Calculated properties

G0W0@r2SCAN (with r2SCAN's spin-orbit coupling added) run on Br1 F1 Sn1 (space group P4/nmm, no. 129) finished: computed smallest direct gap from G0W0 with spin-orbit coupling = 3.56 eV, smallest vertical gap minus band gap by single-shot GW including spin-orbit effects = 0.25 eV
r2SCAN+rVV10 run on Tl2ThSnTe4 (space group Imma) finished: lowest optical phonon frequency ω_opt(Γ) = 25 cm⁻¹, maximum phonon frequency ω_max = 152 cm⁻¹
r²SCAN run on Bi1 Sb1 Th2 (space group P4/mmm, no. 123) finished: density ρ = 9.91 g cm⁻³, energy relative to competing phases = 15 meV/atom, E_coh = 5.09 eV per atom, Fermi-level density of states = 0.77 per eV per atom
optB88-vdW run on CsRhSb (space group P4/nmm) finished: atomic volume = 36.5 A^3/atom